V₅Pt (space group No. 65) by r2SCAN -> lowest optical phonon frequency at Γ (imaginary shown as negative) 155.7 1/cm
ZrTe (space group P-6m2), +1.5% uniaxial strain along [11-20] by PBEsol -> lowest optical phonon frequency at Γ (imaginary shown as negative) 207.0 1/cm